Calculations on SrSn₃ in Pm3̄m with PBEsol yield a bulk modulus of 48 GPa.

Calculations on Mn₃AgZn₄ in Cmmm with SevenNet-l3i5 (machine-learned potential) yield a bulk modulus of 90 GPa.

With PET-OMat-S (machine-learned potential), we obtain for AgAlTe2 in P-3m1 a bulk modulus of 54 GPa.

Calculations on In8Te3Se3S2 in Pm with PET-MAD-S 1.6+D3(BJ) (machine-learned potential) yield a bulk modulus of 28 GPa.

Calculations on BiRuO₃ in R3c with PBEsol yield a bulk modulus of 187 GPa.

Calculations on In2Al3P2As3 in R3m with MACE-MPA-0+D3(BJ) (machine-learned potential) yield a bulk modulus of 77 GPa.

With PET-MAD-S 1.6 (machine-learned potential), we obtain for Ba₂Cu₂CS in P6̄m2 a bulk modulus of 58 GPa.

Calculations on ZrTiMo₂Si₈ in Pm with PET-OMAD-S (machine-learned potential) yield a bulk modulus of 147 GPa.